At the harmonic transition-state theory on r2SCAN+rVV10//rev-vdW-DF2 level, the elementary step CH3CH2OH* → CH2CH2OH* + H* over Ru(0001) in the presence of 1.3 adsorbed PhEt molecules per nm² (1.59 nm² cell, PhEt: ethylbenzene) (remark: the same calculation in rev-vdW-DF2 missed its lab check on clean surfaces' barriers; any barrier to entering the layer is left out) shows a log₁₀ of the reaction probability per gas-surface collision at 300 °C, without blocking by the layer of -2.7.